The (11-20) surface of TiTaW in P3m1 (9.0 Å film) was studied in r2SCAN meta-GGA, where its work function φ equals 4.73 eV.
Within HSE06 hybrid DFT, the (100) Ga2Mn2Sc2C surface in C2/m (d_slab = 13.0 Å) (remark: doubtful) is found to have a work function φ of 3.92 eV.
A (100)-oriented slab of Ag5MgSr (thickness ~7 Å, Au replacing the outermost Ag atoms) was studied in BLYP, where its work function φ equals 3.69 eV.
A (001)-oriented slab of InAuLa (ca. 12 Å thick, in the ordered crystal's own setting, outermost La sites occupied by Ca) was studied in HSE06 hybrid DFT, where its work function φ equals 3.03 eV.